compound  space group  theory  E_f [eV/atom]
C₁₄H₁₁NO₂S  P1̄  r2SCAN+rVV10  -0.06
C₁₃H₇F₆N₅  C2/c  r2SCAN+rVV10  -0.41
CeCl₆LiNa₂  P2₁/c  r2SCAN+U  -2.29
LiNdO₁₂P₄  C2/c  r²SCAN  -2.66
Fe₁₆Ni₅O₃₂Zn₃  P1  r2SCAN+U  -1.63
B₂NiRu₅Sc₂  P4/mbm  r²SCAN  -0.46
Cs2RbPO4  Imm2  r²SCAN  -2.31
Sr2Pd5Cu5  Pmmm  r²SCAN  -0.34